First-principles data

LDA predicts that Ga₇P₆As [No. 44] (+2% strain along the [100] axis, no transverse cell relaxation) has a me* of 0.07 m_0.